With r²SCAN+rVV10, we obtain for triclinic Cs2MgS3 (space group P-1) a V/N of 32 A^3/atom.